According to hybrid DFT (HSE06), InGaAl2N4 [Amm2] (-1.5% biaxial strain in the (001) plane) has a calculated E_gap of 2.92 eV.